Calculated properties

| Compound | Space group | Theory | Remark | Excess enthalpy over a mechanical mixture of Immm Fe₃B₂ and Immm Ni₃B₂ [meV per atom] |
|---|---|---|---|---|
| FeNi2B2 | C2/m | r2SCAN | doubtful: it includes the strain energy of another functional's geometry | 97.48 |